{"formula": "wurtzite GaN", "sg": "P63mc", "case": "Ga on N's site, charge +1, spin 3/2, about C3v symmetry, nucleus: N with 4 Ga at 1.92 to 1.96 Å, 3.26 Å from the atom with the most spin, mean of 9 alike", "xc": "PBEsol on HSE06 geometries", "¹⁴N isotropic hyperfine coupling constant [MHz]": 4.96, "b(¹⁴N) in A∥ = a + 2b [MHz]": 1.28, "¹⁴N nuclear quadrupole coupling constant [MHz]": 0.43, "net unpaired spin inside the atomic Voronoi polyhedron [electrons]": 0.076}
{"formula": "wurtzite AlN", "sg": "P63mc", "case": "interstitial H next to interstitial N, charge +1, spin 1/2, about C1 symmetry, nucleus: N with 4 Al at 1.85 to 1.90 Å, 2.77 Å from the atom with the most spin", "xc": "DD-PBE0 on HSE06 geometries", "¹⁴N isotropic hyperfine coupling constant [MHz]": 3.86, "b(¹⁴N) in A∥ = a + 2b [MHz]": 1.39, "¹⁴N nuclear quadrupole coupling constant [MHz]": -0.45, "net unpaired spin inside the atomic Voronoi polyhedron [electrons]": 0.023}
{"formula": "beta-silicon nitride", "sg": "P63/m, no. 176", "case": "Fe interstitial (Fe_i), charge 0, spin 1, about S6 symmetry, nucleus: N with 3 Si at 1.73 Å, 3.3 Å from the atom with the most spin, mean of 6 alike", "xc": "r²SCAN on HSE06 geometries", "remark": "in a test radical the isotropic part was over 25% off the all-electron value", "¹⁴N isotropic hyperfine coupling constant [MHz]": -1.89, "b(¹⁴N) in A∥ = a + 2b [MHz]": 0.11}
{"formula": "Si2N2O (disilicon dinitride oxide)", "sg": "Cmc21, no. 36", "case": "C-for-N substitution (C_N), charge 0, spin 1/2, about C1 symmetry, nucleus: N with 3 Si at 1.72 to 1.73 Å, 2.82 Å from the atom with the most spin", "xc": "r²SCAN on HSE06 geometries", "remark": "in a test radical the isotropic part was over 25% off the all-electron value", "¹⁴N isotropic hyperfine coupling constant [MHz]": 8.08, "b(¹⁴N) in A∥ = a + 2b [MHz]": 1.87}